Simulation summary

compound, case, functional, remark, isotropic ¹H hyperfine coupling [MHz], principal ¹H hyperfine value (smallest in size) [MHz], principal ¹H hyperfine value (middle in size) [MHz], principal ¹H hyperfine value (largest in size) [MHz]
amorphous InGaZnO4 quenched at 3 K/ps, "H atom (neighbours Zn at 1.69 Å (which has 4 O), Ga at 2.10 Å (4 O); nearest O at 2.20 and 2.25 Å) with the most spin in its sphere at interstitial H (charge 0; as H on metal; nearest metals Zn at 1.7 Å, Ga at 2.1 Å, Zn at 2.8 Å, Ga at 3.2 Å and In at 3.4 Å)", HSE06 on r²SCAN geometries, a learned potential made the glass; this form is never the stable one in HSE06, 965, 962, 966, 969